First-principles data

| Formula | Space group | System | Functional | Remark | Result |
|---|---|---|---|---|---|
| diamond cubic Si | Fd-3m | As on Si's site next to Sb on Si's site, net spin 0 μB at charge +2 and 1 μB at charge +1 | r²SCAN | the pair isn't bound at some charges; such barriers missed their lab check, and real ones can be far lower | Marcus capture barrier (electron capture at charge +2) 0.57 eV; classical capture barrier from the configuration-coordinate curves (hole capture at charge +1) 0.37 eV; Marcus capture barrier (hole capture at charge +1) 1.35 eV |
| HfZrO4 | Pc | Y-H pair (Y_Zr–H_i), total magnetic moment 1 μB for q = -1 and 0 μB for q = -2, metastable configuration at q = -1 | HSE06 | one charge is never the lowest (negative U); such barriers missed their lab check, and real ones can be far lower | Marcus capture barrier (electron capture at charge -1) 0.13 eV |